First-principles data

r2SCAN+SOC predicts that Ta incorporated on the Ba sublattice (TaBa) in rhombohedral barium bismuthate (1 out of 8) has a substitution energy E_sub of -1.3 eV.
hybrid DFT (HSE06) predicts that Zn5Se2Te3 [Imm2] has a calculated minimum direct band gap of 1.815 eV.
DFT (PBEsol) gives the Ge3Se4 (010) surface [C2/m] (3.7 Å thick) a surface energy per unit area of 0.3 J/m².
hybrid DFT (HSE06) predicts that the CuPt2Co2 (010) surface [Imm2] (3.6 Å thick) (remark: doubtful: it includes the strain energy of another functional's geometry) has a surface energy per unit area of 1.6 J/m².
HISS gives K2Pd3Se4 [Fmmm] a calculated minimum direct band gap of 2.085 eV and a hole effective mass (harmonic mean over directions) of 0.936 m_0.
AM05 predicts that a neutral F vacancy (VF) (next to 2 Ca, 8 F, 1 Na and 1 Y) in YCaNaF6 [P3] (calculated in a cell of 27 atoms) has a net spin magnetization integrated over the cell of 1 μ_B and a highest spin magnetic moment among all atomic sites of 0.341 μ_B.
hybrid DFT (HSE06) gives the (100) surface of Mg3Ir2Cu [Cmmm] (8.6 Å film) (remark: doubtful: it includes the strain energy of another functional's geometry) a surface energy per unit area of 1.5 J/m².
hybrid DFT (HSE06) gives a neutral N vacancy (Vac_N) (site 1 of 3) in VNb4N5 [P-6m2] (40-atom cell, chemical potentials of the pure elements) (remark: doubtful: it includes the strain energy of another functional's geometry) a defect formation enthalpy ΔHf of 4.7 eV.
vdW-DF2 gives a neutral C vacancy (next to 6 Ti) in HfTi2C2N [P3m1] (54-atom cell, from the pure elements) (remark: doubtful: it includes the strain energy of another functional's geometry) a defect formation enthalpy ΔHf of 1.4 eV.
DFT (PBEsol) predicts that Zn2Cd2MgS5 [Cm] has an incompressibility of 66 GPa.
DFT (r2SCAN) gives a (010)-oriented film of IrLa2MgO6 (~8 Å thick, outermost O replaced by Se) a D(E) averaged from about 0.2 eV below to about 0.2 eV above EF of 0.147 states/eV per atom, a spin polarization around the Fermi energy of 99.54 % and a highest spin magnetic moment among all atomic sites of 0.307 μ_B.
DFT (LDA) gives the InAu2Tm2 (100) surface [P4/mbm] (3.9 Å thick) (remark: doubtful: it includes the strain energy of another functional's geometry) a surface energy per unit area of 1.2 J/m².